First-principles data

| Formula | Symmetry | Case | Method | Mean distance to the nearest neighbour [Å] | Distance between the film's outermost nuclei [Å] | Shortest distance between two atoms [Å] |
|---|---|---|---|---|---|---|
| trigonal KCdBiCl<sub>6</sub>(11-20) surface | P312, no. 149 | 13.8 Å film | DFT (r2SCAN) | 2.628 | 12.80 | 2.398 |